Compound	System	Method	Remark	Result
the aqueous equilibrium C2H6O7P2²⁻ ⇌ C2H5O7P2³⁻ + H⁺	ligand, in any protonation state: 1-hydroxyethane-1,1-diphosphonate	r2SCAN-D4/SMD//B3LYP-D4 with 12 explicit outer waters	the method's mean absolute error on like measurements is 2.0 log units	pKa at 25 °C 5.8
reaction C$_3$H$_4$NS⁺(aq) ⇌ C$_3$H$_3$NS(aq) + H⁺(aq)	ligand, in any protonation state: thiazole	ωB97M-V/SMD//B3LYP-D4 with 12 explicit outer waters	the method's mean absolute error on like measurements is 1.1 log units	pKa at 25 °C 2.3; standard Gibbs energy of reaction at 25 °C 13.1 kJ/mol
the aqueous equilibrium [Al(C6H5O2)(H2O)4]²⁺ ⇌ [Al(C6H4O2)(H2O)4]⁺ + H⁺	ligand, in any protonation state: catecholate	r2SCAN-D4/SMD//B3LYP-D4 with no outer waters and a literature proton hydration energy	the same calculation in ωB97M-V/SMD missed its lab check; the method's mean absolute error on like measurements is 4.0 log units	pKa at 25 °C -3.5
acid dissociation [Mn(OH)$_2$(H$_2$O)$_4$] ⇌ [Mn(OH)$_3$(H$_2$O)$_2$]⁻ + H$_2$O + H⁺ in aqueous solution	-	PBE0-D3(BJ)/SMD//B3LYP-D4 with 12 explicit outer waters	the same calculation in ωB97M-V/SMD missed its lab check; the method's mean absolute error on like measurements is 2.2 log units	pKa at 25 °C 10.3
solution-phase equilibrium [WO$_3$(OH)]⁻ ⇄ [WO$_4$]²⁻ + H⁺ (solvent: water)	-	ωB97M-V/C-PCM//B3LYP-D4 with no outer waters and a literature proton hydration energy	the same calculation in ωB97M-V/SMD missed its lab check	pKa at 25 °C 11.6
aqueous-phase deprotonation step [Si(OH)$_4$] → [SiO(OH)$_3$]⁻ + H⁺	-	PBE0-D3(BJ)/SMD//B3LYP-D4 with 12 explicit outer waters	the same calculation in ωB97M-V/SMD missed its lab check; the method's mean absolute error on like measurements is 2.2 log units	pKa at 25 °C 7.7
aqueous equilibrium [Fe(C2H7NO)(H2O)5]³⁺ ⇌ [Fe(C2H6NO)(H2O)4]²⁺ + H2O + H⁺	ligand, in any protonation state: ethanolamine	r2SCAN-D4/SMD//B3LYP-D4 with no outer waters and a literature proton hydration energy	the same calculation in ωB97M-V/SMD missed its lab check; the method's mean absolute error on like measurements is 4.0 log units	pKa at 25 °C -1.2
[Mn(NH$_3$)(H$_2$O)$_5$]³⁺(aq) ⇌ [Mn(NH$_3$)(OH)(H$_2$O)$_4$]²⁺(aq) + H⁺(aq)	-	PBE0-D3(BJ)/SMD//B3LYP-D4 with 12 explicit outer waters	the same calculation in ωB97M-V/SMD missed its lab check; the method's mean absolute error on like measurements is 2.2 log units; a structure keeps a stray imaginary mode	pKa at 25 °C -0.4